## AgZn₂InTe₄ (I4̄, #82)
r2SCAN+rVV10 results
energy of formation: -0.42 eV per atom